r2SCAN+U predicts that beta-CsCoO2 (remark: elastically unstable) has an elastic constant C11 of 107 GPa, an elastic constant C12 of 20.9 GPa, an elastic constant C13 of 27.8 GPa, an elastic constant C22 of 48.6 GPa, an elastic constant C23 of 24.9 GPa and an elastic constant C33 of 66.2 GPa.